Calculated properties

1. trigonal TaW4MoC6 (P3m1, #156), cell parameters taken from TaW4MoN6: r2SCAN density of states within about 0.4 eV of the Fermi energy 0.264 states/eV per atom
2. monoclinic FeTi2Si2 (C2/m, #12), -3% (001) biaxial strain: PBEsol reflectance (589 nm) 51.58 %, optical constant n at 589 nm 3.059, optical constant n at 193 nm 2.037, imaginary refractive index (193 nm) 2.049
3. BiSF (P63mc), on the lattice of BiSeF: r2SCAN+D3(BJ) Debye temperature derived from elastic moduli 164.4 K
4. tetragonal MnCoZn2 (P4/mmm, #123): PBEsol+SOC magnetization M 1.07 μB per atom
5. trigonal LaAgSeSO8 (P3m1, #156), +1.2% (0001) biaxial strain: HSEsol computed min. direct gap 4.859 eV
6. monoclinic CuNCO (P21/m, #11), +0.75% (001) biaxial strain: r2SCAN+D3(BJ) computed band gap 3.16 eV
7. tetragonal LuSi2 (lutetium disilicide) (I41/amd, #141): r2SCAN-L density of states within about 0.2 eV of the Fermi energy 0.330 states/eV per atom
8. monoclinic RuO4 (ruthenium tetroxide) (C2/c, #15), +2% (001) biaxial strain: HSE06+D3(BJ) computed band gap 3.52 eV
9. rhombohedral Si3Ge5 (R3m, #160), (0001) plane strained biaxially by +3%, remaining dimensions unchanged: r2SCAN E_strained − E_unstrained 23.27 meV per atom, mean in-plane stress (negative in compression) 5.493 GPa
10. tetragonal TaTi3P2 (I4mm, #107): PET-OMat-S (machine-learned potential) Voigt–Reuss–Hill shear modulus 88.64 GPa, VRH-averaged elastic modulus E 226.6 GPa, C11 251.7 GPa, C12 143.1 GPa, C13 102.4 GPa, C33 333.4 GPa
11. tetragonal MnCoLi2 (P4/mmm, #123): rVV10 lowest optical phonon frequency at Γ (imaginary shown as negative) 132.9 cm^-1
12. trigonal HfVBr6 (P-31m, #162), spin-parallel state: r2SCAN+D3(BJ) V/N 30.2 Å³/atom